{"formula": "monoclinic GaPbF₇", "sg": "P2₁, no. 4", "xc": "G0W0@r2SCAN", "calculated QP gap at the G0W0 level [eV]": 4.78}
{"formula": "triclinic NaSi₃BO₈", "sg": "P1̄, no. 2", "xc": "G0W0@r2SCAN", "calculated QP gap at the G0W0 level [eV]": 9.11}
{"formula": "monoclinic ScMgCsSe₂S", "sg": "P2₁/m, no. 11", "xc": "G0W0@r2SCAN", "calculated QP gap at the G0W0 level [eV]": 3.63}
{"formula": "orthorhombic SrSiO₃", "sg": "P2₁2₁2₁, no. 19", "xc": "G0W0@r2SCAN", "calculated QP gap at the G0W0 level [eV]": 7.96}
{"formula": "orthorhombic Mg₂Ba₆Li₄NF₁₇", "sg": "Cmmm, no. 65", "xc": "G0W0@r2SCAN", "calculated QP gap at the G0W0 level [eV]": 4.19}
{"formula": "rhombohedral NbNaF₆", "sg": "R3̄, no. 148", "xc": "G0W0@r2SCAN", "calculated QP gap at the G0W0 level [eV]": 10.14}
{"formula": "orthorhombic AlY₃O₆", "sg": "Cmc2₁, no. 36", "xc": "G0W0@r2SCAN", "calculated QP gap at the G0W0 level [eV]": 6.77}
{"formula": "trigonal YTm₆P₃S₆", "sg": "P3̄1m, no. 162", "case": "against: TiO2", "xc": "G0W0@r2SCAN", "remark": "4f levels left out", "calculated QP gap at the G0W0 level [eV]": 1.48}
{"formula": "rhombohedral Na₃AsO₃S", "sg": "R3c, no. 161", "xc": "G0W0@r2SCAN", "calculated QP gap at the G0W0 level [eV]": 6.25}
{"formula": "V2W2O11", "sg": "P-1", "xc": "G0W0@r2SCAN", "calculated QP gap at the G0W0 level [eV]": 3.22}
{"formula": "β-HfNBr", "xc": "G0W0@r2SCAN", "calculated QP gap at the G0W0 level [eV]": 3.15}
{"formula": "monoclinic CdCaP₂S₆", "sg": "C2, no. 5", "xc": "G0W0@r2SCAN", "calculated QP gap at the G0W0 level [eV]": 4.10}
{"formula": "InSbO3", "sg": "R-3", "xc": "G0W0@r2SCAN", "calculated QP gap at the G0W0 level [eV]": 4.64}
{"formula": "orthorhombic Ba₂PO₄I", "sg": "Pbcm, no. 57", "xc": "G0W0@r2SCAN", "calculated QP gap at the G0W0 level [eV]": 6.52}
{"formula": "rhombohedral TlIn₂Ga₂O₁₀As", "sg": "R3̄, no. 148", "xc": "G0W0@r2SCAN", "calculated QP gap at the G0W0 level [eV]": 2.86}
{"formula": "cubic CsAt", "sg": "Pm3̄m, no. 221", "xc": "G0W0@r2SCAN", "calculated QP gap at the G0W0 level [eV]": 5.16}
{"formula": "tetragonal AlScTeO₆", "sg": "P4₂nm, no. 102", "xc": "G0W0@r2SCAN", "calculated QP gap at the G0W0 level [eV]": 5.11}
{"formula": "monoclinic MgLi₂B₄C₄", "sg": "P2₁/m, no. 11", "xc": "G0W0@r2SCAN", "calculated QP gap at the G0W0 level [eV]": 1.46}
{"formula": "trigonal SrBaNa₄O₄", "sg": "P3̄m1, no. 164", "xc": "G0W0@r2SCAN", "calculated QP gap at the G0W0 level [eV]": 5.03}
{"formula": "CsYTe2", "sg": "R-3m", "xc": "G0W0@r2SCAN", "calculated QP gap at the G0W0 level [eV]": 2.60}
{"formula": "rhombohedral BaCs₂O₂", "sg": "R3̄m, no. 166", "xc": "G0W0@r2SCAN", "calculated QP gap at the G0W0 level [eV]": 2.63}
{"formula": "Ga6SbIO14F2", "sg": "C2/m", "xc": "G0W0@r2SCAN", "calculated QP gap at the G0W0 level [eV]": 2.68}
{"formula": "monoclinic CaBaSi₂N₄", "sg": "P2₁/c, no. 14", "xc": "G0W0@r2SCAN", "calculated QP gap at the G0W0 level [eV]": 5.04}
{"formula": "tetragonal MgKAs", "sg": "P4/nmm, no. 129", "xc": "G0W0@r2SCAN", "calculated QP gap at the G0W0 level [eV]": 2.52}